Task: estimate the OFR2 result for Y<sub>4</sub>AsBiSb<sub>2</sub> (Cmmm, No. 65) (under biaxial strain of -3.6% in the (001) plane).
Answer: density of states within about 0.2 eV of the Fermi energy 0.142 states/eV per atom, strain energy per atom 34.38 meV per atom and ⟨σ<sub>∥</sub>⟩ (tension positive) -5.538 GPa

Task: estimate the DFT-HSE06 result for Mo2N (P-31m) (on the lattice of Nb2N).
Answer: density of states within about 0.2 eV of the Fermi energy 0.533 states/eV per atom

Task: estimate the DFT-HSE06 result for Ga<sub>3</sub>AgSc<sub>2</sub> (Pmm2, No. 25) (at 4 GPa).
Answer: density of states within about 0.2 eV of the Fermi energy 0.423 states/eV per atom

Q: What does OFR2 give for Pd<sub>2</sub>P (Fm-3m, No. 225)?
A: The density of states within about 0.2 eV of the Fermi energy is 0.682 states/eV per atom and the Fermi velocity averaged over the Fermi surface is 5.707 10⁵ m/s.

Q: What does DFT-r2SCAN give for InAl<sub>2</sub>PBi<sub>2</sub> (P3m1, No. 156)?
A: The density of states within about 0.2 eV of the Fermi energy is 0.076 states/eV per atom.

Task: estimate the LDA (VWN) result for PtTiS<sub>2</sub>Se<sub>2</sub> (P3m1, No. 156).
Answer: density of states within about 0.2 eV of the Fermi energy 0.204 states/eV per atom

Task: estimate the OFR2 result for Au<sub>5</sub>MgSr (I-4m2, No. 119).
Answer: density of states within about 0.2 eV of the Fermi energy 0.363 states/eV per atom

Q: What does BLYP give for Ag2HgPbS2TeSe (P1)?
A: The density of states within about 0.2 eV of the Fermi energy is 0.224 states/eV per atom.